Simulation summary

Crystal & Symmetry & expt. & Theory & Result \\
\hline
Th5CSb3 & P63/mcm & - & r²SCAN & density ρ 10.50 g/cm^3; energy relative to the most stable decomposition products -71 meV per atom; cohesive energy 5.91 eV atom⁻¹; N(E$_{F}$) 0.56 per eV per atom \\
orthorhombic RbCdCl$_{3}$ (rubidium cadmium chloride) & #62 & - & r2SCAN+rVV10 & density ρ 3.80 g/cm^3; energy relative to the most stable decomposition products -26 meV per atom; cohesive energy 3.03 eV atom⁻¹ \\
cubic intermetallic Li$_{2}$PdGa & #216 & - & r²SCAN & density ρ 5.71 g/cm^3; energy relative to the most stable decomposition products -22 meV per atom; cohesive energy 3.06 eV atom⁻¹; N(E$_{F}$) 0.34 per eV per atom \\
ZnV2O6 & Pbcn & ZnV2O6 (C2): density 4.38 g/cm³ (single crystal, X-ray density) & r2SCAN+U & density ρ 4.84 g/cm^3; energy relative to the most stable decomposition products 9 meV per atom \\